Computed values

Within VASP (PBE), Sb impurity in Cu at 400 °C and −0.5 GPa (remark: positive pressure is hydrostatic tension) is found to have a barrier for the solute jump into a neighboring vacancy of 0.444 eV, a relaxation volume of the impurity atom of 12.3 Å³, an attempt rate of 3.14 THz and a log10 of the solute diffusion coefficient in cm²/s of -12.71.
Cd impurity in Cu at 415 °C and −0.8 GPa was studied in our DFT code (LDA) (remark: positive pressure is hydrostatic tension), where its barrier for the solute jump into a neighboring vacancy equals 0.495 eV and its log10 of the solute diffusion coefficient in cm²/s equals -16.74.